Calculated properties

Task: estimate the r²SCAN result for cubic Rh (Fm3̄m) (remark: not checked against measurements).
Answer: bulk ballistic conductance per unit area along [101̄] at 300 K 2.31 ×10¹⁵ S/m²

Q: What does RPBE on rescaled r2SCAN geometries give for orthorhombic NiSi (Pnma) (remark: not checked against measurements)?
A: The bulk ballistic conductance per unit area along [001] at 300 K is 0.490 ×10¹⁵ S/m².